Simulation summary

* VIrPb in F-43m: r2SCAN softest optical mode frequency at q = 0 (negative if unstable) 166.4 cm⁻¹, mean phonon thermal conductivity κ_ph at a temperature of 300 K 4.509 W m⁻¹ K⁻¹, mean κ_lat of the monoisotopic crystal at T = 300 K 4.513 W m⁻¹ K⁻¹
* Ta4Nb in No. 166: HSE03 softest optical mode frequency at q = 0 (negative if unstable) 100.7 cm⁻¹
* In3AlSbAs3 in Cm: HSE06 computed band-gap energy 0.48 eV
* ZrSSe in No. 164: HSE06+D3(BJ) (remark: without LO-TO splitting) maximum zone-center phonon frequency (no LO-TO splitting) 350 cm⁻¹
* ε-Cu3Sn in No. 59, +1.6% isotropic strain within the (001) plane: HSE06 softest optical mode frequency at q = 0 (negative if unstable) 85.97 cm⁻¹
* Ba2Mn2Ni2Sb3As in No. 5: PBEsol formation energy -0.47 eV per atom
* Na2AlF5 in P4/mmm: PET-MAD-S 1.6+D3(BJ) (machine-learned potential) formation energy -3.42 eV per atom
* TiNbCuAl3 in R3m: SCAN+rVV10 (remark: doubtful: it includes the strain energy of another functional's geometry) E_mix (ref. Nb2CuAl3 and Ti2CuAl3, both R-3m) 12.74 meV/atom